4H-SiC, K_Si, 4H polytype, quasi-cubic (k) Si site, charge +1, 2 unpaired electrons / PBEsol (remark: from a small supercell, whose images affect the defect strongly) / interatomic separation r(K-C) for the 2 C atoms closest to K 2.33 Å / spring constant along the K–C axis for each of the 2 nearest C atoms 5.9 eV/Å² / interatomic distance r(K–C) to the 3rd closest C atom 2.33 Å / K–C bond-stretching force constant k (3rd closest C atom) 5.4 eV/Å² / distance between K and its 4th closest C neighbour 2.38 Å / K–C stretching force constant for the 4th nearest C atom 5.0 eV/Å²